DFT results

Rb₄SiCN₄ [C2/m, monoclinic], on the lattice of K4SiCN4 | PBEsol (remark: without LO-TO splitting) | ω_max(Γ) 1985 1/cm
CsLiSe [P4/nmm] | mTASK | computed E_gap 4.87 eV
C14 Be₂V [P6₃/mmc, hexagonal] | r2SCAN | mass density 3.965 g/cm³ | nearest-neighbor distance averaged over all atoms 2.265 Å | unit-cell parameter a 4.356 Å | c lattice constant 7.030 Å | avg. NN distance at the V site (16 neighbors) 2.569 Å; vs experiment: density = 3.8 g/cm³ (specific gravity), a = 4.394, c = 7.144 Å (MgZn2 type (C14), X-ray diffraction)
B₂NP [P4̄m2, tetragonal] | PET-OMat-S (machine-learned potential) | shear modulus (VRH average) 194.6 GPa | VRH-averaged elastic modulus E 453.1 GPa | C11 470.8 GPa | C12 65.18 GPa | C13 118.4 GPa | C33 480.4 GPa
TaNbMoP₃ [R3, rhombohedral] | r²SCAN+SOC | atomic volume 15.4 Å3/atom
MgZn₅Te₆ [P3m1, trigonal], +1.6% biaxial strain in the (10-10) plane, other dimensions held | PBEsol | total energy per atom referenced to zero strain 4.914 meV per atom | average in-plane stress (σ_xx + σ_yy)/2 (tensile > 0) 1.651 GPa
LiGaC [F4̄3m, cubic] | PET-OMat-S (machine-learned potential) | frequency of the lowest Γ-point optical mode (negative values denote imaginary frequencies) 425.1 1/cm | average κ_L at 300 K 34.13 W/m·K | direction-averaged lattice contribution to the thermal conductivity at 300 K with every element isotopically pure 41.08 W/m·K
KTlSr₂Br₆ [R3, rhombohedral] | LDA | atomic volume 35.5 Å3/atom